When chalcopyrite TlAgTe2 is calculated with r2SCAN+rVV10, the mass density is 6.82 g/cm³, the formation energy with respect to competing phases is 70 meV per atom and the E_coh per atom is 2.75 eV atom⁻¹.
When Ca2ZrO4 [P21/c] is calculated with DFT-r2SCAN, the mass density is 3.96 g/cm³, the formation energy with respect to competing phases is 49 meV per atom and the E_coh per atom is 6.48 eV atom⁻¹.
We ran r2SCAN+U on Zn3CoScO6 [R3m] and found that its mass density is 5.26 g/cm³ and its formation energy with respect to competing phases is 81 meV per atom.
When CaLuO2Cl [P2/m] is calculated with r2SCAN+U, the mass density is 5.60 g/cm³ and the formation energy with respect to competing phases is 42 meV per atom.